Computed values

crystal & symmetry & system & theory & D(E) averaged from about 0.4 eV below to about 0.4 eV above E$_F$ [states/eV per atom] & ΔE vs. the undeformed cell [meV per atom] & avg. in-plane stress (+ = tension) [GPa] \\
\hline
CaCo$_2$O$_4$ (calcium cobalt oxide) & Cmcm & -1.5% (001) biaxial strain & LDA & 0.573 & 4.350 & -5.604 \\